Computed values

BaRh₂Si₂(010) [P2₁/c], thickness t = 10.0 Å by HSE → work function Φ 3.35 eV